DFT results

According to LAK on r2SCAN geometries, an O atom (bonded to 1 In, 1 Ga and 2 Zn; 2.58 Å from the defect) at interstitial H (charge -1; as H on metal; nearest metals Ga at 1.7 Å, Zn at 1.9 Å, Zn at 2.6 Å, Ga at 3.1 Å and Ga at 3.3 Å) in amorphous In-Ga-Zn-O (In:Ga:Zn = 1:4:1) (remark: such values missed their lab check; a learned potential made the glass; usually not the lowest form at this charge; the sign means little, as η is near 1) has a quadrupole coupling C_Q of ¹⁷O of -3.00 MHz. At the r2SCAN with semicore states level, an O atom (bonded to 1 In, 1 Ga and 1 Zn at 1.86 to 2.14 Å) in amorphous In-Ga-Zn-O (In:Ga:Zn = 2:1:2) (quenched sample no. 5, free of defects) (remark: such values missed their lab check; a learned potential made the glass) shows a quadrupole coupling C_Q of ¹⁷O of 5.23 MHz.